We ran MACE-MPA-0 (machine-learned potential) on TiAlSe [P4/nmm] and found that its shear modulus (VRH average) is 53.28 GPa, its polycrystalline Young's modulus (Hill) is 133.1 GPa, its second-order elastic constant C<sub>11</sub> is 139.4 GPa, its second-order elastic constant C<sub>12</sub> is 99.44 GPa, its second-order elastic constant C<sub>13</sub> is 45.61 GPa and its second-order elastic constant C<sub>33</sub> is 142.5 GPa.

We ran r2SCAN on monoclinic Mg4ZnSSeTe3 [No. 8] and found that its atomic volume is 28.8 A^3/atom.

When ZnHg<sub>3</sub>CdS<sub>5</sub> [Imm2, No. 44] (under 2 GPa pressure) is calculated with Stillinger-Weber (force field), the atomic volume is 23.3 A^3/atom.

We ran LDA on Ta3Se2 [I4/mmm] and found that its DOS within ~0.4 eV of E<sub>F</sub> is 0.549 states/eV per atom.

We ran r2SCAN on OsLaGe<sub>3</sub> [I4mm, No. 107] and found that its atomic volume is 20.2 A^3/atom.

We ran PBEsol+D3 on Cu<sub>2</sub>SrO<sub>2</sub> [I4<sub>1</sub>/amd, No. 141] (+1% [001] uniaxial strain) and found that its atomic volume is 13.9 A^3/atom.

When Ag<sub>2</sub>KCsTe<sub>2</sub> [P-3m1, No. 164] is calculated with r²SCAN+D3(BJ), the atomic volume is 33.6 A^3/atom.

We ran r2SCAN on PtRuO<sub>4</sub> [Cmmm, No. 65] (under 4 GPa pressure) and found that its lattice constant a is 6.345 angstrom, its unit-cell edge length b is 6.354 angstrom, its unit cell dimension c is 3.125 angstrom, its density is 9.493 g/cm^3, its mean NN distance is 1.952 angstrom and its minimum first-shell distance around Ru is 1.932 angstrom.

We ran MACE-MPA-0 (machine-learned potential) on LuBa<sub>2</sub>O<sub>3</sub>Cl [P4/nmm, No. 129] and found that its atomic volume is 20.6 A^3/atom.

We ran PET-OMat-S (machine-learned potential) on AgZn2GaS4 [I-42m] and found that its second-order elastic constant C<sub>44</sub> is 35.24 GPa, its Poisson's ratio (Voigt–Reuss–Hill average) is 0.321, its polycrystalline P-wave velocity is 4.836 km s⁻¹, its transverse wave speed c<sub>T</sub> in a polycrystalline solid is 2.485 km s⁻¹ and its elastic-constant Debye temperature T<sub>D</sub> is 299.7 K.

We ran r²SCAN+SOC on BiVNbTi [I4/mmm, No. 139] and found that its calculated electronic band gap is 0.00 eV.

We ran HSE06 on PdFrSe<sub>2</sub> [Cmcm, No. 63] and found that its DOS within ~0.2 eV of E<sub>F</sub> is 0.757 states/eV per atom.

When MgSrCs<sub>2</sub>Br<sub>6</sub> [Fm-3m, No. 225] is calculated with AM05+U, the electron effective mass m* is 0.31 m_e.

We ran mTASK on ZnMgSSe [R3m, No. 160] (under 1.5 GPa pressure) and found that its calculated electronic band gap is 3.53 eV.

We ran r2SCAN on Lu<sub>10</sub>PN [P2/m, No. 10] and found that its lowest zone-center optical phonon frequency (negative if imaginary) is 28.95 cm⁻¹.

When MgK<sub>2</sub>Cl<sub>2</sub>I<sub>2</sub> [I4/mmm, No. 139] is calculated with PBEsol, the atomic volume is 31.3 A^3/atom.

We ran PBEsol on Ag<sub>2</sub>AsS<sub>3</sub> [Imm2, No. 44] ((100) in-plane biaxial strain of -1.5%) and found that its strain energy E<sub>s</sub> is 2.681 meV per atom and its average in-plane normal stress (+ tensile, − compressive) is -1.336 GPa.

When NiPtGe<sub>2</sub>Si<sub>2</sub> [R-3m, No. 166] is calculated with HSE06 (remark: without LO-TO splitting), the maximum zone-center phonon frequency (no LO-TO splitting) is 306 cm⁻¹.

We ran HSE06 on Ti8Ni2AgPd [I4/mmm] and found that its DOS within ~0.4 eV of E<sub>F</sub> is 0.502 states/eV per atom and its alloy formation enthalpy from the P4/mmm parent compounds Ti<sub>4</sub>NiPd and Ti<sub>4</sub>NiAg is 5.972 meV per atom.

When OsTaP [P-62m, No. 189] is calculated with PET-MAD-S 1.6 (machine-learned potential), the second-order elastic constant C<sub>44</sub> is 69.47 GPa, the Poisson's ratio (Voigt–Reuss–Hill average) is 0.330, the polycrystalline P-wave velocity is 5.001 km s⁻¹, the transverse wave speed c<sub>T</sub> in a polycrystalline solid is 2.519 km s⁻¹ and the elastic-constant Debye temperature T<sub>D</sub> is 345.9 K.

We ran RPA@r²SCAN on AuV [Pmma, No. 51] (remark: doubtful: it includes the strain energy of another functional's geometry) and found that its enthalpy of formation is -0.01 eV/atom.

When InB<sub>3</sub>N<sub>4</sub> [P-4m2, No. 115] is calculated with GFN1-xTB (tight binding) (remark: doubtful), the reciprocal of the direction-averaged inverse hole effective mass is 1.348 m_e.

We ran optPBE-vdW on M-type LuTaO4 [C2/c] (-0.5% uniaxial strain along [001]) and found that its strain energy E<sub>s</sub> is 0.292 meV per atom and its uniaxial normal stress (compression negative) is -1.331 GPa.

When Pd<sub>2</sub>Ti [Immm, No. 71] is calculated with LDA (remark: doubtful: it relaxed to a cell whose proportions differ from the given one's by over 8%), the enthalpy of formation is -0.66 eV/atom.